{"compound": "Si(110) surface with all other sites capped by H", "system": "band of the Ge-H stretch of GeH bonded to Ge and two Si (one mode per cell) at the reacting site before the step GeH3* → GeH* + H2(g) (at two bonded surface atoms (Ge-GeH3 and Ge-H)), 1.3 nm² cell", "method": "GGA-PBEsol", "harmonic frequency ω [1/cm]": 2000}
{"compound": "H-terminated Ge(100)-(2×1) (one H per dimer atom)", "system": "band of the symmetric C-H stretch of CH3 bonded to Si (3 modes per cell) at the reacting site after the step Ge-H* + SiMe3(NMe2) → Ge-SiMe3* + HNMe2, 1.3 nm² cell", "method": "rev-vdW-DF2", "remark": "the product may have lower forms", "intensity-weighted average harmonic wavenumber [1/cm]": 2928}
{"compound": "α-cristobalite SiO2(101) surface with 4.9 NH2/nm²", "system": "gain peak (mostly the antisymmetric N-H stretch of NH2 bonded to Si; the higher in wavenumber of 2 such) in the infrared difference spectrum (after less before, reacting groups only, field normal to the surface, 20 cm-1 line width) of the step N-H* + HfCl4 → N-HfCl3* + HCl, 1.6 nm² cell", "method": "r2SCAN+rVV10", "remark": "such values missed their lab check in r2SCAN+rVV10; one of several forms of this termination; the product may have lower forms", "harmonic frequency ω [1/cm]": 3591}
{"compound": "Si0.5Ge0.5(100)-(2×1), with one H on each dimer atom", "system": "band of the Ge-H stretch of GeH bonded to Ge and two Si (one mode per cell) at the reacting site before the step Si-H* + Hf(NMe2)4 → Si-Hf(NMe2)3* + HNMe2, 1.2 nm² cell", "method": "rev-vdW-DF2", "remark": "one random arrangement of the alloy", "harmonic frequency ω [1/cm]": 1976}
{"compound": "hydroxylated (-111)-oriented monoclinic HfO2 surface with 2.3 × 10¹⁴ terminal and 2.3 × 10¹⁴ bridging OH per cm²", "system": "band of the bend of OH bonded to Hf (mixed with the torsion of OH bonded to Hf; the higher in wavenumber of 2 such; one mode per cell) at the reacting site after the step Mo(CO)6 → Mo(CO)5* + CO, 1.3 nm² cell", "method": "r2SCAN+rVV10", "remark": "such values missed their lab check in r2SCAN+rVV10; the product may have lower forms", "harmonic frequency ω [1/cm]": 779, "harmonic frequency with H replaced by D [1/cm]": 585}
{"compound": "beta-Si3N4", "space_group": "P63/m", "system": "magnesium incorporated on the silicon sublattice next to silicon on the nitrogen site, charge -2, C1 but nearly Cs symmetry, local vibrational mode: the 3rd highest of 4 found about its light atoms, mostly of atoms other than the defect's Mg", "method": "r²SCAN", "remark": "further local modes may be missing; may lie within the host's longitudinal optical band", "harmonic frequency ω [1/cm]": 1180}
{"compound": "hydroxylated α-Al2O3(0001), with 15.3 bridging OH per nm²", "system": "band of the symmetric Si-C stretch of CH3 bonded to Si (mixed with the skeletal bend at Al bonded to six O; one mode per cell) at the reacting site after the step O-H* + SiMe3Cl → O-SiMe3* + HCl, 1.4 nm² cell", "method": "r2SCAN+rVV10", "remark": "such values missed their lab check in r2SCAN+rVV10; the product may have lower forms; less sure, as it couples to atoms that were held", "harmonic frequency ω [1/cm]": 643}
{"compound": "wurtzite GaN", "system": "boron incorporated on the gallium sublattice next to zinc incorporated on the gallium sublattice, charge -1, C1 symmetry, local vibrational mode: the 6th highest of 8, in a phonon gap", "method": "r²SCAN", "remark": "its lab check passed, but had no case like this", "harmonic frequency ω [1/cm]": 466, "harmonic wavenumber ν̃ after ¹¹B → ¹⁰B isotope substitution of the defect boron atom [1/cm]": 470}
{"compound": "monoclinic ZrO2", "system": "hydrogen in an interstitial position next to interstitial oxygen, charge -1, C1 symmetry, local vibrational mode: the highest of 3, mainly a stretch of O-H", "method": "RPBE at r2SCAN's lattice", "harmonic frequency ω [1/cm]": 3547}
{"compound": "OH/4H-SiC(0001) (1 ML, Si on-top sites)", "system": "band of the bend of OH bonded to Si (3 modes per cell) at the reacting site before the step O-H* + SiMe3(NMe2) → O-SiMe3* + HNMe2, 1.0 nm² cell", "method": "rev-vdW-DF2", "remark": "an idealized termination", "intensity-weighted average harmonic wavenumber [1/cm]": 1009}
{"compound": "gaseous OsBr3", "system": "name: osmium tribromide", "method": "ωB97X-D3(BJ)", "harmonic vibrational wavenumber (mode 1 of 6, in increasing order) [1/cm]": 34, "harmonic vibrational wavenumber (mode 2 of 6, in increasing order) [1/cm]": 67, "harmonic vibrational wavenumber (mode 3 of 6, in increasing order) [1/cm]": 67, "harmonic vibrational wavenumber (mode 4 of 6, in increasing order) [1/cm]": 255, "harmonic vibrational wavenumber (mode 5 of 6, in increasing order) [1/cm]": 303, "harmonic vibrational wavenumber (mode 6 of 6, in increasing order) [1/cm]": 307}
{"compound": "gaseous NCl2", "system": "name: nitrogen dichloride", "method": "ωB97X-D3(BJ)", "harmonic vibrational wavenumber (mode 1 of 3, in increasing order) [1/cm]": 340, "harmonic vibrational wavenumber (mode 2 of 3, in increasing order) [1/cm]": 724, "harmonic vibrational wavenumber (mode 3 of 3, in increasing order) [1/cm]": 763}
{"compound": "gaseous Bi(SH)⁻", "system": "doublet, anion of: (sulfanyl)bismuth", "method": "ωB97X-D3(BJ)", "harmonic vibrational wavenumber (mode 1 of 3, in increasing order) [1/cm]": 293, "harmonic vibrational wavenumber (mode 2 of 3, in increasing order) [1/cm]": 632, "harmonic vibrational wavenumber (mode 3 of 3, in increasing order) [1/cm]": 2728}
{"compound": "InGaZnO4", "space_group": "P2/m", "system": "Mg on Zn's site next to Si on Ga's site, Ga and Zn ordered in rows, charge +1, C1 symmetry, local vibrational mode: the 2nd highest of 4", "method": "HSE06 at r2SCAN's lattice", "remark": "its lab check passed, but had no case like this", "harmonic frequency ω [1/cm]": 854}